the gas-phase protolysis RuOF4 + HBr → RuOBrF3 + HF was studied in ωB97X-D3(BJ), where its Ru-F distance (reacting bond in the first reactant) equals 1.83 Å, its Ru-F Mayer bond order (reacting bond in the first reactant) equals 0.83, its Hirshfeld charge on the Ru in the first reactant equals 1.00 e, its H-Br distance (reacting bond in the second reactant) equals 1.42 Å and its H-Br Mayer bond order (reacting bond in the second reactant) equals 0.99.
the gas-phase complex formed between RuF5 and CH3CH(CH3)OH before protolysis releases HF and leaves Ru(CH3CH(CH3)O)F4 (spin quartet) was studied in ωB97X-D3(BJ), where its Ru-F distance (bond that the reaction breaks) equals 1.85 Å, its Ru-F Mayer bond order (bond that the reaction breaks) equals 0.83, its H-O distance (bond that the reaction breaks) equals 0.97 Å, its H-O Mayer bond order (bond that the reaction breaks) equals 0.92, its Ru-O distance (bond that the reaction forms) equals 2.07 Å and its Ru-O Mayer bond order (bond that the reaction forms) equals 0.48.